DFT results

At the r2SCAN+D3(BJ)-ATM level, O_{N} (site 1 of 9) in BiN9 (P-1, triclinic) (substituted fraction x = 1/36) shows a ΔE_sub of -0.19 eV.
At the MS-B86bl level, the Ta2NbSi2 (100) surface (P4/mbm, tetragonal) (film 13.4 angstroms in thickness) shows a mean density of states in a window of roughly ±0.2 eV centred on EF of 0.571 states/eV per atom.
At the HSEsol level, Nb3Si5C8 (P3m1, trigonal) shows a mean density of states in a window of roughly ±0.4 eV centred on EF of 0.251 states/eV per atom.
According to DFT (PBEsol), Mo substituting for W (site 2 of 3) in TaW3N4 (Pmm2) (1 in 12) has a ΔE_sub of -0.54 eV.
According to r2SCAN meta-GGA, Ga_{Sb}^× (next to 3 Al and 1 Ga) in GaAl2Sb3 (P2, monoclinic) (24-atom cell, μi = μi(pure element)) has a formation enthalpy of 1.93 eV.
According to optB88-vdW, W2TiMoTe8 (Pmm2, orthorhombic) has a mean density of states in a window of roughly ±0.4 eV centred on EF of 0.450 states/eV per atom.
At the N12-SX level, the 2H-CuAlO2 (10-10) surface (P6_3/mmc, hexagonal) (film 7.4 angstroms in thickness) shows a calculated lowest direct bandgap of 3.743 eV.
According to HSE06 hybrid DFT, the Ca3TaN3 (001) surface (Cmcm, orthorhombic) (film 7.6 angstroms in thickness) has a calculated lowest direct bandgap of 0.513 eV.
According to HSE06+D3(BJ), a two-dimensional structure of BaBi2F12 (P-1, triclinic) (1-layer slab) (remark: doubtful) has a direction-averaged hole mass mh (harmonic mean) of 6.242 m_e.
According to DFT (PBEsol), Li3AgF4 (Pm-3m) has a me* of 0.56 m_e.
At the r2SCAN+D3(BJ) level, a two-dimensional structure of Mo3S3SeTe2 (Cm, monoclinic) (1-layer slab) (remark: doubtful) shows an electron affinity of 3.56 eV.
According to HSE06 hybrid DFT, the CaPdAgSi2 (100) surface (I-4m2, tetragonal) (film 6.3 angstroms in thickness) (remark: doubtful) has a mean density of states in a window of roughly ±0.2 eV centred on EF of 0.439 states/eV per atom.